{"compound": "orthorhombic Au4Cu3", "space_group": "Immm, no. 71", "method": "HSE06", "formation energy [eV/atom]": -0.1}
{"compound": "LiLaTi2O6", "space_group": "R3", "method": "SevenNet-l3i5 (machine-learned potential)", "formation energy [eV/atom]": -3.0}
{"compound": "monoclinic Ba2YZrO6", "space_group": "C2/m, no. 12", "method": "OFR2", "remark": "doubtful: it includes the strain energy of another functional's geometry", "formation energy [eV/atom]": -3.1}
{"compound": "triclinic C20H18N4", "space_group": "P-1, no. 2", "method": "BEEF-vdW", "formation energy [eV/atom]": 0.0}